Calculated properties

According to PBEsol on HSE06 geometries, an O vacancy with added F (charge -1; 0.6 Å into the amorphous SiO2 from the Si0.75Ge0.25/SiO2 interface at the channel's upper face; nearest its centre are F at 1.0 Å, Si at 1.0 Å and Si at 2.0 Å) in a stack of HfO2/SiO2 on Si0.75Ge0.25(001) strained to Si (remark: atoms' shifts narrowly missed their lab check; one small model of the interface; the alloy is an ordered stand-in) has an initial-state Si 2p binding-energy shift caused by the defect (one atom 1.0 Å from the defect's centre) of -0.38 eV, an initial-state Si 2p binding-energy shift caused by the defect (one atom 2.0 Å from the defect's centre) of -0.68 eV, an initial-state O 1s binding-energy shift caused by the defect (one atom 2.2 Å from the defect's centre) of -0.68 eV, an initial-state O 1s binding-energy shift caused by the defect (one atom 2.5 Å from the defect's centre) of -0.26 eV, an initial-state Ge 2p binding-energy shift caused by the defect (one atom 2.9 Å from the defect's centre) of -0.49 eV and an initial-state Si 2p binding-energy shift caused by the defect (one atom 3.4 Å from the defect's centre) of -0.19 eV.